O diffusion along the Σ5 (001) twist grain boundary in bcc Mo was studied in PBEsol (remark: the same calculation in r2SCAN missed its lab check), where its segregation energy referenced to the solute's lowest-energy site in bulk Mo (negative values favor segregation) equals -2.58 eV.

W diffusion along the coincidence interface of Mo(001) with TiN(001) (8:9 heterointerface supercell, azimuthal angle 45°, misfit strain of -0.7% and -0.7% accommodated in TiN) was studied in r2SCAN (remark: this method missed its lab check; an idealized interface), where its segregation energy referenced to the solute's lowest-energy site in bulk Mo (negative values favor segregation) equals 0.15 eV.